Computed values

Crystal	Symmetry	System	Theory	Remark	Result
ScSbSe2Te	P1, triclinic	neutral Sc-site vacancy (next to 6 Se), 30 atoms per supercell, pure elements as reference	r2SCAN+D3(BJ)	-	energy of formation 5.8 eV
gallium orthovanadate	Pnc2, orthorhombic	-	DFT-LDA	doubtful: it includes the strain energy of another functional's geometry	ΔHf -2.4 eV/atom
Y2Ni3MnGe4	C222, orthorhombic	-	DFT (PBEsol)	not the ground state	near-Fermi-level density of states (DOS, window half-width ≈ 0.4 eV) 0.562 states/eV per atom; DOS spin polarization near EF -0.74 %; largest single-site spin moment (m_max) 2.570 Bohr magnetons
Na2BeGeAs2	P3m1, trigonal	neutral Ge-on-As antisite (next to 3 Ge), 54-site supercell	DFT (r2SCAN)	-	mean outward displacement of first-shell atoms from the defect site 0.067 Å; displacement d_max of the most displaced host atom 0.088 Å
RbK2TeH	P4/mmm, tetragonal	Te-site Se, site fraction 1/8	SevenNet-l3i5 (machine-learned potential)	-	substitution energy E_sub -0.1 eV
ordered In0.6Ga0.4As0.8Sb0.2	R3m, rhombohedral	(11-20) slab, 6.4 Å slab	DFT (PBEsol)	-	EA 4.6 eV
hcp elemental cadmium	P6_3/mmc, hexagonal	neutral interstitial C, 36 atoms per supercell, pure elements as reference	DFT-LDA	doubtful: it includes the strain energy of another functional's geometry	energy of formation 4.1 eV
L12 FePd3	-	Pd-site Ag, site fraction 1/24	DFT (PBEsol)	-	lattice parameter a 3.832 Å; average distance from the dopant site to its 12 nearest neighbors 2.730 Å; relative change in mean atomic volume 0.444 %